First-principles data

1. a Si dangling bond (backed by three Si) near the interface of SiO2 on Si(001) (model 3), 0.9 Å into the Si from interface 2: HISS (remark: one site in one model; one charge is only metastable; the same calculation in HSE06 failed its lab check) thermodynamic charge-state transition energy (+1/0) from the top of the silicon valence band -0.02 eV
2. V_N near the Si<sub>3</sub>N<sub>4</sub>/Si(111) interface, d = 2.9 Å from interface 2 into a-Si<sub>3</sub>N<sub>4</sub>, local coordination 3 × Si: HISS (remark: one site in one model; includes a wider rearrangement of the stack; the same calculation in HSE06 missed its lab check) thermodynamic charge-state transition energy (+1/-1) from the top of the silicon valence band 0.31 eV
3. near-interface H interstitial in Si<sub>4</sub>O<sub>5</sub>N<sub>2</sub>/Si(001), depth of 4.3 Å in amorphous Si<sub>4</sub>O<sub>5</sub>N<sub>2</sub> from interface 1, 1 N neighbor(s) in charge state +1, 1 Si neighbor(s) in charge state -1: DFT-r2SCAN (remark: one site in one model; the same calculation in HSE06 missed its lab check) thermodynamic charge-state transition energy (+1/-1) from the top of the silicon valence band 0.33 eV
4. interstitial O near the interfaces of the Si(001)/SiO<sub>2</sub>/HfO<sub>2</sub> stack, 0.6 Å from interface 1 into the Si, upper Si(001)–SiO<sub>2</sub> interface, q = 0: bonded to 2 Si, q = -2: bonded to 2 Si: HISS (remark: one site in one model; one charge is only metastable; not converged with the cell's size; the same calculation in HSE06 missed its lab check) thermodynamic charge-state transition energy (0/-1) from the top of the silicon valence band 4.92 eV, thermodynamic charge-state transition energy (0/-2) from the top of the silicon valence band 3.02 eV
5. V_O near the HfO<sub>2</sub>/Si(001) interface, 4.2 Å deep in a-HfO<sub>2</sub> on the lower Si(001) face, interface 2, 3 Hf neighbours: HISS (remark: one site in one model; one charge is only metastable; the defect moves or rebonds away from this site; not converged with the cell's size; a lower structure may be missing; the same calculation in HSE06 missed its lab check) thermodynamic charge-state transition energy (+2/+1) from the top of the silicon valence band 2.47 eV, thermodynamic charge-state transition energy (+2/0) from the top of the silicon valence band 1.81 eV
6. Si DB with Si_2O backbonding near the interface of Hf<sub>0.5</sub>Zr<sub>0.5</sub>O<sub>2</sub>/SiO<sub>2</sub>/Si(001), depth 0.6 Å in the Si, upper (001) face against SiO<sub>2</sub>, interface 1: TASK (remark: one site in one model; one charge is only metastable; the same calculation in HSE06 failed its lab check) thermodynamic charge-state transition energy (0/-1) from the top of the silicon valence band 1.28 eV